Computed values

Within the study of doping limits (r2SCAN, against HSE06's band edges), chalcopyrite Ga2AsP (space group I-42d) is found to have an n-type doping limit below the CBM of 0.03 eV and a p-type doping limit above the VBM of -0.76 eV. Within the study of doping limits (r2SCAN+rVV10, against HSE06's band edges), Er2MgTe4 (space group Fd-3m) is found to have an n-type doping limit below the CBM of -0.74 eV, a p-type doping limit above the VBM of -0.08 eV and a larger of the n-type and p-type doping limits of -0.08 eV.